DFT results

r2SCAN+U gives Ba1 Mn2 O4 (P2_1/m) an effective mass of electrons along the crystallographic a axis of 0.80 m₀.
r2SCAN meta-GGA predicts that Au6 Si2 Sr1 (P4/mmm) has a shortest Si–Si distance of 2.46 Å, a d_NN(Au–Si) of 2.51 Å, a shortest Au–Au distance of 2.92 Å and a d_NN(Sr–Au) of 3.25 Å.
r2SCAN+U gives Ca1 Ni1 O7 P2 (P-1) a bulk elastic modulus of 87 GPa.
r2SCAN+U+rVV10 gives Cl6 K1 Li1 Mo1 (Cc) a d_NN(Mo–Cl) of 2.36 Å, a d_NN(Li–Cl) of 2.48 Å and a d_NN(K–Cl) of 3.05 Å.
r2SCAN+rVV10 shifted to the HSE06 gap predicts that Cs1 In1 P2 Rb2 (Ibam) has a refractive index at 589 nm for light polarized along a of 2.96, a refractive index n_b at 589 nm of 2.77 and a n (E ∥ c, λ = 589 nm) of 2.97.
r2SCAN meta-GGA gives F12 Hf3 K2 O1 (R-3m) an electric field gradient V_zz at Hf of -18.2 ×10²¹ V/m², an asymmetry parameter of the electric field gradient at Hf of 0.62, a Hf quadrupolar coupling constant C_Q (absolute value) of 1480 MHz, a Hf NQR frequency ν_NQR (highest line) of 304 MHz, an electric field gradient V_zz at O of -0.147 ×10²¹ V/m² and an asymmetry parameter of the electric field gradient at O of 0.00.
r2SCAN meta-GGA predicts that Ca1 O10 P2 Zn2 (C2/c) has an elastic stiffness constant C11 of 85.8 GPa, an elastic stiffness constant C12 of 50.6 GPa, an elastic stiffness constant C13 of 34.3 GPa, an elastic stiffness constant C22 of 68.4 GPa, an elastic stiffness constant C23 of 33.4 GPa and an elastic stiffness constant C33 of 87.7 GPa.
r2SCAN meta-GGA predicts that Fe4 Pd1 Rh3 (P4/mmm) has a 3d-projected electron count per Fe site in the occupied bands of 6.4, a centre of gravity of the occupied Fe 3d states with respect to the Fermi energy of -3.83 eV, a 4d-projected electron count per Rh site in the occupied bands of 8.4, a centre of gravity of the occupied Rh 4d states with respect to the Fermi energy of -3.21 eV, a 4d-projected electron count per Pd site in the occupied bands of 9.4 and a centre of gravity of the occupied Pd 4d states with respect to the Fermi energy of -3.74 eV.
r2SCAN+rVV10 gives Cd1 K1 Pu1 Te3 (Cmcm) an electron density-of-states effective mass of 4.8 m₀, an effective conduction band density of states (300 K) of 2.6e+20 cm⁻³, a ΔE to next CB (same spin) of 0.01 eV, an exchange splitting between the conduction band minima of the two spin channels of 1.21 eV, an effective mass of holes of 0.62 m₀ and a DOS effective mass m*_DOS (holes) of 0.42 m₀.
r2SCAN meta-GGA gives Sc1 Se2 Y1 (R-3m) a calculated energy gap of 0.00 eV.
r2SCAN meta-GGA gives Cu1 Se2 Zn1 (R3m) an ε_2^inter(3 eV) of 0.88 and an ε_2^inter(5 eV) of 3.9.
r2SCAN+rVV10 predicts that C13H13NO3 (P-1) has a mean C Bader volume of 9.3 Å3, a mean H Bader volume of 6.3 Å3, a mean O Bader volume of 16.3 Å3 and a mean N Bader volume of 11.2 Å3.
r2SCAN meta-GGA predicts that Ca1 O8 P2 Sn1 (P-3) has a mean Ca Bader volume of 13.2 Å3, a mean Sn Bader volume of 9.4 Å3, a mean P Bader volume of 2.7 Å3 and a mean O Bader volume of 14.7 Å3.
r2SCAN meta-GGA predicts that Ag1 Al4 Ga5 (C2/m) has a volume-specific absorption cross-section σ_abs/V of a small sphere in H₂O (400–700 nm) of 5.6 μm²/μm³ and a volume-specific absorption cross-section σ_abs/V of a small sphere in H₂O (700–1350 nm) of 1.7 μm²/μm³.
r2SCAN+rVV10 gives S6 Sb3 Tb1 (P2_1/m) an electron effective mass m* of 0.59 m₀.
r2SCAN meta-GGA predicts that Ge2 Ir1 Pd3 (Ibam) has a d_NN(Pd–Ge) of 2.40 Å and a d_NN(Ir–Ge) of 2.44 Å.
r2SCAN+rVV10 predicts that Au1 Se1 Te2 (C2/m) has a mean Au Bader volume of 22.4 Å3, a mean Te Bader volume of 26.1 Å3 and a mean Se Bader volume of 26.4 Å3.
r2SCAN+rVV10 predicts that ordered SrSe0.75S0.25 (R-3m) has a hydrostatic pressure coefficient of the energy gap of -44.4 meV/GPa, a calculated band-gap deformation potential dE_g/d ln V of 2.16 eV, a calculated derivative of the smallest direct gap with respect to ln V of 1.86 eV and a bulk modulus of elasticity of 48.5 GPa.
r2SCAN meta-GGA gives Au2 Mg4 Sn1 (R-3m) a free-carrier plasma frequency of 5.44 eV, an RMS Fermi velocity of 8.51 ×10⁵ m/s, an electrical resistivity times electron MFP of 15.0 ×10⁻¹⁶ Ω m², a ħω_p,min of 5.00 eV, a highest plasma frequency ω_p in any direction of 5.64 eV and a ρ × λ (best axis) of 13.9 ×10⁻¹⁶ Ω m².
r2SCAN meta-GGA gives Ag4Au4In (I4/mmm) a CIE L* of 90, a CIELAB a* (+ red, − green) of 1, a b* (CIELAB color) of 16 and a chroma (C*_ab) of 16.
r2SCAN meta-GGA gives C3 Cr4 Ni3 Sc2 (C2/c) a bulk resistivity times mean free path along the axis where the product is largest of 39.9 ×10⁻¹⁶ Ω m² and a spin polarization of the current of -28 %.
r2SCAN meta-GGA gives Co1 Ir1 (Pmma) an E_f of 0.04 eV/atom.
r2SCAN meta-GGA gives Ge3 Mg1 Pt4 Y2 (P-4m2) a ⟨q_Bader⟩(Y) of 1.83 e, a ⟨q_Bader⟩(Mg) of 1.59 e, a ⟨q_Bader⟩(Pt) of -1.38 e and a ⟨q_Bader⟩(Ge) of 0.09 e.
r2SCAN meta-GGA gives Al3 Dy1 Zn5 (I4/mmm) a volume-specific absorption cross-section σ_abs/V of a small sphere in H₂O (400–700 nm) of 8.9 μm²/μm³ and a volume-specific absorption cross-section σ_abs/V of a small sphere in H₂O (700–1350 nm) of 2.6 μm²/μm³.
r2SCAN+rVV10 gives Ag2 As1 Ga1 Se4 (I-4) an electron eff. mass (ab plane) of 0.69 m₀ and a conduction-band effective mass along c of 0.44 m₀.
r2SCAN meta-GGA gives Al3 Hf1 Mn8 (P3m1) an atomic volume of 14.3 A^3/atom.
r2SCAN+U+rVV10 gives Cl6 Cr2 Cs1 (P-31m) an electron eff. mass (ab plane) of 9.2 m₀ and a conduction-band effective mass along c of 42 m₀.
r2SCAN meta-GGA gives Ga5 In1 Rh6 (Cmmm) a volume-specific absorption cross-section σ_abs/V of a small sphere in H₂O (400–700 nm) of 15 μm²/μm³ and a volume-specific absorption cross-section σ_abs/V of a small sphere in H₂O (700–1350 nm) of 7.7 μm²/μm³.
r2SCAN meta-GGA predicts that LaRh2P2 (P4/nmm) has a shear modulus G of 72.7 GPa, a Young's modulus E of 190 GPa, a Poisson coefficient of 0.30, a ρ of 7.96 g/cm3, a bulk modulus of elasticity of 162 GPa and a universal elastic anisotropy index of 0.13.
r2SCAN meta-GGA gives Ca7 N2 Sn3 (Cmmm) a shear modulus G of 41.7 GPa, a Young's modulus E of 98.4 GPa, a Poisson coefficient of 0.18, a ρ of 3.83 g/cm3, a bulk modulus of elasticity of 51.2 GPa and a universal elastic anisotropy index of 0.08.
r2SCAN+rVV10 predicts that As1 Ba1 S3 (P2_1/c) has a mean Ba Bader volume of 26.8 Å3, a mean As Bader volume of 15.2 Å3 and a mean S Bader volume of 31.3 Å3.
HSE06 hybrid DFT predicts that Fe2RuSi (P4mm) has a calculated energy gap of 0.00 eV.